Ge:MgZnO2 (Pmc2₁) at [Ge] = 6.6×10²⁰ cm⁻³, i.e. 3.12% of the Zn sites, ordered alloy, periodic array of neutral dopants, at the undoped r2SCAN lattice, site symmetry m, no spin-orbit coupling / TASK on r2SCAN geometries (remark: not checked against measurements; another form is close in energy, and other methods may prefer it) / doping-induced energy shift of the bottom level of the split CB edge manifold: -2.058 eV / CB-edge spectral weight in the lowest split level: 10 % / doping-induced shift of the second-lowest level of the split conduction band edge: 0.162 eV / unfolded spectral weight of the second-lowest component of the split conduction band minimum: 87 %
Ru-substituted 2H-MoSe2 (P63/mmc, 4.17% of Mo replaced, N_Ru = 6.7×10²⁰ cm⁻³), bulk layered crystal, periodic array of neutral dopants, at the undoped r2SCAN+rVV10 lattice, site symmetry mm2, no spin-orbit coupling / r2SCAN on r2SCAN+rVV10 geometries (remark: not checked against measurements; another form is close in energy, and other methods may prefer it) / doping-induced energy shift of the bottom level of the split CB edge manifold: -0.202 eV / CB-edge spectral weight in the lowest split level: 17 % / doping-induced shift of the second-lowest level of the split conduction band edge: -0.092 eV / unfolded spectral weight of the second-lowest component of the split conduction band minimum: 18 % / energy change from undoped to doped crystal for the third-lowest sublevel of the conduction band minimum: 0.007 eV / spectral weight of the third-lowest CBM-derived level: 41 %
AlN (P63mc) with O on 2.78% of the N sites (1.3×10²¹ cm⁻³), periodic array of neutral dopants, at the undoped r2SCAN lattice, no spin-orbit coupling / HSE06 on r2SCAN geometries (remark: not checked against measurements) / doping-induced energy shift of the bottom level of the split CB edge manifold: -0.402 eV / CB-edge spectral weight in the lowest split level: 87 % / doping-induced shift of the second-lowest level of the split conduction band edge: 0.950 eV / unfolded spectral weight of the second-lowest component of the split conduction band minimum: 12 %
cubic ZnS (F-43m) with a 6.25% Ga fraction on the Zn sublattice (1.6×10²¹ cm⁻³), periodic array of neutral dopants, at the undoped r2SCAN lattice, no spin-orbit coupling / LAK on r2SCAN geometries (remark: not checked against measurements; the conduction band edge is ill-defined) / energy change from undoped to doped crystal for the lowest majority-spin sublevel of the conduction band minimum: -0.787 eV / spectral weight of the lowest sublevel of the split conduction band edge (majority spin): 49 % / doping-induced shift of the second-lowest sublevel of the split conduction band edge (majority spin): 0.436 eV / w_2 of the split conduction band minimum (majority spin): 50 %
Se-doped InAlP2 (P4̅m2), 6.25% Se_P, 1.4×10²¹ cm⁻³, ordered alloy, periodic array of neutral dopants, at the undoped r2SCAN lattice, no spin-orbit coupling / TASK on r2SCAN geometries (remark: not checked against measurements) / doping-induced energy shift of the bottom level of the split CB edge manifold: -0.333 eV / CB-edge spectral weight in the lowest split level: 43 % / doping-induced shift of the second-lowest level of the split conduction band edge: 0.055 eV / unfolded spectral weight of the second-lowest component of the split conduction band minimum: 50 %
heavily vanadium-doped 3C-SiC (F-43m, doping concentration 1.5×10²¹ cm⁻³, 3.12% C-site substitution), periodic array of neutral dopants, at the undoped r2SCAN lattice, site symmetry 3m, no spin-orbit coupling / LAK on r2SCAN geometries (remark: not checked against measurements; the conduction band edge is ill-defined) / energy change from undoped to doped crystal for the lowest majority-spin sublevel of the conduction band minimum: -0.982 eV / spectral weight of the lowest sublevel of the split conduction band edge (majority spin): 14 % / doping-induced shift of the second-lowest sublevel of the split conduction band edge (majority spin): -0.869 eV / w_2 of the split conduction band minimum (majority spin): 30 % / ΔE on doping of the third-lowest level into which the CB edge splits, majority spin: 0.471 eV / spectral weight of the third-lowest level into which the conduction band edge splits, majority spin: 35 %
GaAlAs2 (P-4m2) with Si on 12.5% of the Ga sites (1.4×10²¹ cm⁻³), ordered alloy, periodic array of neutral dopants, at the undoped r2SCAN lattice, no spin-orbit coupling / LAK on r2SCAN geometries (remark: not checked against measurements) / doping-induced energy shift of the bottom level of the split CB edge manifold: -0.309 eV / CB-edge spectral weight in the lowest split level: 46 % / doping-induced shift of the second-lowest level of the split conduction band edge: -0.104 eV / unfolded spectral weight of the second-lowest component of the split conduction band minimum: 48 %
bulk BP (F-43m) in which Mg substitutes for 3.12% of the B (N_Mg = 1.3×10²¹ cm⁻³), periodic array of neutral dopants, at the undoped r2SCAN lattice, no spin-orbit coupling / LAK on r2SCAN geometries (remark: not checked against measurements; its carriers are neither clearly free nor bound) / doping-induced energy shift of the bottom level of the split CB edge manifold: 0.072 eV / CB-edge spectral weight in the lowest split level: 84 % / doping-induced shift of the second-lowest level of the split conduction band edge: 0.216 eV / unfolded spectral weight of the second-lowest component of the split conduction band minimum: 9 %
As-site-doped AlAs (F-43m) with 3.4×10²⁰ Te atoms per cm³ (1.56% of that sublattice), periodic array of neutral dopants, at the undoped r2SCAN lattice, no spin-orbit coupling / HSE06 on r2SCAN geometries (remark: not checked against measurements) / doping-induced energy shift of the bottom level of the split CB edge manifold: -0.111 eV / CB-edge spectral weight in the lowest split level: 33 % / doping-induced shift of the second-lowest level of the split conduction band edge: -0.014 eV / unfolded spectral weight of the second-lowest component of the split conduction band minimum: 67 %
Ti-substituted 2H-MoSe2 (P63/mmc, 4.17% of Mo replaced, N_Ti = 6.7×10²⁰ cm⁻³), bulk layered crystal, periodic array of neutral dopants, at the undoped r2SCAN+rVV10 lattice, no spin-orbit coupling / LAK on r2SCAN+rVV10 geometries (remark: not checked against measurements) / doping-induced energy shift of the bottom level of the split CB edge manifold: 0.010 eV / CB-edge spectral weight in the lowest split level: 47 % / doping-induced shift of the second-lowest level of the split conduction band edge: 0.089 eV / unfolded spectral weight of the second-lowest component of the split conduction band minimum: 49 %
AlN (P63mc) with Si on 2.78% of the Al sites (1.3×10²¹ cm⁻³), periodic array of neutral dopants, at the undoped r2SCAN lattice, site symmetry m, no spin-orbit coupling / r2SCAN (remark: not checked against measurements; another form is close in energy, and other methods may prefer it; the conduction band edge is ill-defined) / energy change from undoped to doped crystal for the lowest majority-spin sublevel of the conduction band minimum: -0.853 eV / spectral weight of the lowest sublevel of the split conduction band edge (majority spin): 23 % / doping-induced shift of the second-lowest sublevel of the split conduction band edge (majority spin): 0.053 eV / w_2 of the split conduction band minimum (majority spin): 73 %
R3m InGaZnO4 with Sb substituted for 4% of the In atoms (4.9×10²⁰ cm⁻³), crystal with Ga and Zn in separate layers, periodic array of neutral dopants, at the undoped r2SCAN lattice, no spin-orbit coupling / r2SCAN (remark: not checked against measurements; the conduction band edge is ill-defined) / doping-induced energy shift of the bottom level of the split CB edge manifold: -0.473 eV / CB-edge spectral weight in the lowest split level: 51 % / doping-induced shift of the second-lowest level of the split conduction band edge: 0.412 eV / unfolded spectral weight of the second-lowest component of the split conduction band minimum: 48 %
ZnTe (F-43m) with Cl on 1.56% of the Te sites (2.8×10²⁰ cm⁻³), periodic array of neutral dopants, at the undoped r2SCAN+rVV10 lattice, no spin-orbit coupling / r2SCAN (remark: not checked against measurements) / doping-induced energy shift of the bottom level of the split CB edge manifold: -0.211 eV / CB-edge spectral weight in the lowest split level: 63 % / doping-induced shift of the second-lowest level of the split conduction band edge: 0.170 eV / unfolded spectral weight of the second-lowest component of the split conduction band minimum: 33 %
Ga-site-doped GaP (F-43m) with 7.7×10²⁰ Ge atoms per cm³ (3.12% of that sublattice), periodic array of neutral dopants, at the undoped r2SCAN lattice, no spin-orbit coupling / r2SCAN (remark: not checked against measurements; its carriers are neither clearly free nor bound; the conduction band edge is ill-defined) / doping-induced energy shift of the bottom level of the split CB edge manifold: -0.143 eV / CB-edge spectral weight in the lowest split level: 59 % / doping-induced shift of the second-lowest level of the split conduction band edge: 0.029 eV / unfolded spectral weight of the second-lowest component of the split conduction band minimum: 33 %
4H-SiC (P63mc) doped with selenium to 1.3×10²¹ cm⁻³ (2.78% of the silicon sites), periodic array of neutral dopants, site beside 4 C (quasi-cubic), at the undoped r2SCAN lattice, site symmetry 3m, no spin-orbit coupling / TASK on r2SCAN geometries (remark: not checked against measurements; another form is close in energy, and other methods may prefer it) / doping-induced energy shift of the bottom level of the split CB edge manifold: -0.234 eV / CB-edge spectral weight in the lowest split level: 70 % / doping-induced shift of the second-lowest level of the split conduction band edge: 0.378 eV / unfolded spectral weight of the second-lowest component of the split conduction band minimum: 16 %
As-site-doped InAs (F-43m) with 2.8×10²⁰ N atoms per cm³ (1.56% of that sublattice), periodic array of neutral dopants, at the undoped r2SCAN+rVV10 lattice, no spin-orbit coupling / LAK on r2SCAN geometries (remark: not checked against measurements) / doping-induced energy shift of the bottom level of the split CB edge manifold: -0.223 eV / CB-edge spectral weight in the lowest split level: 81 % / doping-induced shift of the second-lowest level of the split conduction band edge: 0.642 eV / unfolded spectral weight of the second-lowest component of the split conduction band minimum: 16 %